ZnO (zinc oxide), Sn_Zn, in its lowest form at each charge / HSE06 (remark: unreliable, as a carrier is only weakly bound; not checked against measurements) / change in charged-state formation energy at E_F = VBM, q = +1, hydrostatic ΔV/V = -1.5%: 177 meV / change in defect formation energy at -2% biaxial strain in the (001) plane for charge state +1, with the Fermi level at the VBM: 267 meV / ΔE^f (q = +1, E_F = E_v, σ ∥ [100], ε = -1%): 56 meV / ΔE^f (q = +1, E_F = E_v, σ ∥ [100], ε = +1%): -26 meV
alpha-alumina, (Si_Al–V_Al) defect complex, in its lowest form at each charge / HSE06 (remark: not checked against measurements) / change in charged-state formation energy at E_F = VBM, q = -2, hydrostatic ΔV/V = -1.5%: 4 meV / change in charged-state formation energy at E_F = VBM, q = -2, hydrostatic ΔV/V = +1.5%: -21 meV / change in defect formation energy at -2% biaxial strain in the (001) plane for charge state -2, with the Fermi level at the VBM: -348 meV / change in defect formation energy at +2% biaxial strain in the (001) plane for charge state -2, with the Fermi level at the VBM: -194 meV / strain-induced shift in formation energy for the lowest-energy defect orientation, uniaxial stress along [100], -1% strain, q = -2, E_F = E_VBM: -57 meV / strain-induced shift in formation energy for the lowest-energy defect orientation, uniaxial stress along [100], +1% strain, q = -2, E_F = E_VBM: -32 meV
monoclinic hafnium oxide [P21/c, No. 14], (F_O–V_O) defect complex, in its lowest form at each charge / HSE06 (remark: not checked against measurements) / change in charged-state formation energy at E_F = VBM, q = -1, hydrostatic ΔV/V = -1.5%: 27 meV / change in charged-state formation energy at E_F = VBM, q = -1, hydrostatic ΔV/V = +1.5%: -11 meV / change in defect formation energy at -2% biaxial strain in the (001) plane for charge state -1, with the Fermi level at the VBM: 183 meV / change in defect formation energy at +2% biaxial strain in the (001) plane for charge state -1, with the Fermi level at the VBM: -203 meV / ΔE^f (q = -1, E_F = E_v, σ ∥ [100], ε = -1%): 48 meV / ΔE^f (q = -1, E_F = E_v, σ ∥ [100], ε = +1%): -55 meV
B2 ruthenium aluminide, Zr_Al / PBEsol (remark: not checked against measurements) / formation energy relative to the unstrained crystal at -1.5% hydrostatic volume strain: 166 meV / formation energy relative to the unstrained crystal at +1.5% hydrostatic volume strain: -159 meV / change in defect formation energy at -2% biaxial strain in the (001) plane: 255 meV / change in defect formation energy at +2% biaxial strain in the (001) plane: -200 meV / strain-induced shift in formation energy, uniaxial stress along [100], ε = -1%: 41 meV / strain-induced shift in formation energy, uniaxial stress along [100], ε = +1%: -36 meV